Calculated properties

When Zn₂RaAs₂ (#139) is calculated with r²SCAN, the effective mass of electrons in the (001) plane is 0.18 m0 and the electron effective mass along c is 1.1 m0.
We ran r²SCAN on SnAgMg₆ (#187) and found that its unscreened Drude plasma energy is 5.05 eV, its minimum Drude plasma frequency over polarization directions is 4.87 eV, its energy of the lowest-lying plasmon is 11.55 eV, its −ε1/ε2 at 633 nm is 0.95, its percentage of solar radiation absorbed by an opaque slab is 21 % and its visible light transmission (VLT) through a 10 nm film is 15 %.